At the DFT (PBEsol) level, SrAgZn2In (Imm2) (remark: without LO-TO splitting) shows a top zone-centre optical mode of 176 cm-1. According to DFT (PBEsol), ordered Hg0.25Mg0.75Te (Amm2) has an atomic volume of 33.6 Å³ per atom. At the PET-MAD-S 1.6 (machine-learned potential) level, CaAg4P2 (Cmmm) (-1.6% biaxial strain in the (001) plane) (remark: without LO-TO splitting) shows a top zone-centre optical mode of 373 cm-1. According to DFT (LDA), Hf2IrCo3 (R-3m) (remark: doubtful: it includes the strain energy of another functional's geometry) has a formation energy of -0.50 eV per atom.